DFT results

formula  space group  system  theory  remark  result
Ni2Sn3  -  (0001) film, about 11 Å thick, with Co for the outermost Ni  DFT (r2SCAN)  -  density of states within about 0.2 eV of the Fermi level 0.594 states/eV per atom; spin polarisation near the Fermi level -3.61 %; largest spin moment on one atom 1.850 μB
RuIrCo3  -  (010) film, about 7 Å thick (on the ordered crystal's own axes), with Rh for the outermost Co  DFT (LDA)  -  net moment 0.17 μB/atom
(110) KRb2OCl surface  Cmcm  d_slab = 7.9 Å  HSE12s  -  electron affinity 0.84 eV
(10-10) AlLa6Te2 surface  P-62m  d_slab = 7.5 Å  hybrid DFT (HSE06)  doubtful: it includes the strain energy of another functional's geometry  surface energy 0.66 J/m2
Ru5V4Zr  P4/mmm  -  optB88-vdW  -  density of states within about 0.2 eV of the Fermi level 1.129 states/eV per atom
Ca3Mg2Zn2  -  (100) film, about 11 Å thick (on the ordered crystal's own axes)  DFT-PBEsol  -  lattice constant a 4.542 Å; lattice constant b 7.411 Å; mean distance to the nearest neighbour 2.845 Å; height between the outermost atoms 9.164 Å
NbSe5  Cmcm  sheet, 2 layers  HSE06+D3(BJ)  doubtful  work function 4.33 eV
NiC2O4  P21/c  Pt substituting for Ni, 1 in 4  DFT (r2SCAN)  not the ground state  lattice constant a 5.215 Å; lattice constant b 5.816 Å; lattice constant c 5.910 Å; change in volume per atom 14.96 %
AlFe8  I4/mmm  neutral H in an interstitial position (H_i), Al-rich limit, 27-atom supercell  BLYP  doubtful: it includes the strain energy of another functional's geometry  defect formation energy 0.30 eV
CrTi3ZrC5  R3m  neutral Ti antisite on the Cr site (TiCr), calculated in a cell of 40 atoms  DFT (r2SCAN)  -  mean outward shift of the defect site's first shell of neighbours 0.050 Å; largest shift of a host atom 0.066 Å
W8Ta2Ti  -  film, in (001) orientation,, thickness t ≈ 14 Å (ordered-cell indices), Nb substitution at the outermost W sites  HSEsol  -  computed band gap 0.00 eV
Ba2GaSn6  Fm-3m  (110) surface, 14.4 Å film  hybrid DFT (HSE06)  -  computed band gap 0.00 eV
(010) Al2Zn2Au5 surface  C2/m  d_slab = 4.4 Å  hybrid DFT (HSE06)  -  work function 4.56 eV
YAu2In  P63/mmc  (11-20) surface, 9.4 Å film  r2SCAN+SOC  -  work function 4.14 eV
HfY2MgO6  R3  S-on-O substitution (SO) (site 1 of 2), site fraction 1/24  hybrid DFT (HSE06)  doubtful: two programs disagree under PBEsol  substitution energy 4.04 eV
SrInGaS4  I222  -  r2SCAN+D3(BJ)  -  onset of strong absorption (10 per μm) 3.710 eV; reflectance at 589 nm 17.41 %; refractive index at 589 nm 2.432; extinction coefficient at 589 nm 0.000; refractive index at 193 nm 2.564; extinction coefficient at 193 nm 1.895
Li3Na2SbO5  Cm  -  hybrid DFT (HSE06)  -  energy of formation -1.75 eV/atom
(010) ZnHg2S3 surface  Cmc21  d_slab = 7.0 Å  hybrid DFT (HSE06)  -  computed band gap 2.03 eV
(010) AgSbSe surface  Pnma  d_slab = 6.4 Å  DFT (r2SCAN)  -  electron affinity 4.13 eV
VMoNb2S8  P-6m2  -  HSE06+D3(BJ)  -  bulk modulus 64 GPa
ScZr4Ru5  P4/mmm  -  hybrid DFT (HSE06)  -  computed band gap 0.00 eV
Hf2PdCu2  P4/mbm  (100) surface, 6.8 Å film  r2SCAN+D3(BJ)-ATM  -  surface energy 2.25 J/m2
FeCo7Ni2  P-1  Au substituting for Co (next to 9 Co, 1 Fe and 2 Ni), 1 in 21  DFT-PBEsol  -  substitution energy 0.68 eV
(010) SnPb3Se4 surface  C2/m  d_slab = 10.7 Å  TASK  -  electron affinity 3.53 eV
TiIr2In  P4/mmm  (110) surface, 10.5 Å film  r2SCAN+rVV10  -  surface energy 2.24 J/m2
LaYBi2  R-3m  (11-20) surface, 9.1 Å film  hybrid DFT (HSE06)  doubtful: the gap is so narrow that the bands may be crossed or inverted  computed band gap 0.04 eV
(100) CoNa3O2 surface  P42/mnm  d_slab = 13.9 Å  DFT (r2SCAN)  -  largest spin moment on one atom 1.744 μB
MgMnGe  P4/nmm  (100) surface, 9.6 Å film  DFT-PBEsol  -  mean distance to the nearest neighbour 2.530 Å; distance between the film's outermost nuclei 7.921 Å; shortest distance between two atoms 2.395 Å
Au4Ag5  I4/mmm  -  DFT-PBEsol  -  density of states within about 0.2 eV of the Fermi level 0.264 states/eV per atom
RuRb2Cl4Br2  I4/mmm  -  DFT (r2SCAN)  -  net moment 0.22 μB/atom
InRh2Fe  Fm-3m  Cu-on-Rh substitution (CuRh), site fraction 1/16  DFT (r2SCAN)  -  lattice constant a 6.205 Å; mean distance from the doped site to its 8 nearest neighbours 2.671 Å; change in volume per atom -0.080 %
(11-20) GaAgTe2 surface  R3m  d_slab = 8.9 Å  DFT (r2SCAN)  -  mean distance to the nearest neighbour 2.613 Å; distance between the film's outermost nuclei 8.096 Å; shortest distance between two atoms 2.509 Å